[PBEsol+DMFT] monoclinic TaTiW2 (No. 10): largest screened d-shell local moment in the paramagnetic phase = 0.216 Bohr magnetons, largest instantaneous d-shell magnetic moment = 1.605 Bohr magnetons, mass enhancement m*/m = 1.091
[PET-OMat-S (machine-learned potential)] orthorhombic Ti3W5 (No. 65): G_Hill = 31.91 GPa, Hill-averaged Young's modulus = 90.96 GPa, Hill-averaged Poisson ratio = 0.425, longitudinal sound speed in the polycrystalline material = 4.226 km/s, polycrystalline shear wave velocity = 1.524 km/s, elastic-constant Debye temperature T_D = 204.3 K
[SCAN] hexagonal Ta4GeSiN2 (No. 187): density of states within about 0.2 eV of the Fermi energy = 0.397 states/eV per atom
[r2SCAN+D3(BJ)] monoclinic Cu2VTeS3 (No. 8): a-axis length = 7.536 Å, unit cell dimension b = 7.849 Å, unit cell dimension c = 5.165 Å, ρ_calc = 4.381 g/cm^3, average nearest-neighbor distance ⟨d_NN⟩ = 2.242 Å, lattice angle β of the conventional cell = 94.36 degrees
[PBEsol] La2Au3Ag (Pmm2): density of states within about 0.2 eV of the Fermi energy = 0.826 states/eV per atom, G_Hill = 17.88 GPa, Hill-averaged Young's modulus = 49.87 GPa, unscreened plasma energy averaged over polarisation directions = 4.515 eV, mean ρ_0 × λ over crystal directions = 12.84 10⁻¹⁶ Ω m², Hill-averaged Poisson ratio = 0.395
[LDA] tetragonal PbCdSn2Sb4 (No. 82), +1.6% equibiaxial strain in (001): atomic volume = 35.9 A^3/atom
[LDA] tetragonal CuRh2Pt (No. 119) (remark: doubtful: it includes the strain energy of another functional's geometry): heat of formation = 0.00 eV/atom
[PBEsol] rhombohedral LiInSn2O6 (No. 146): bulk modulus K = 144 GPa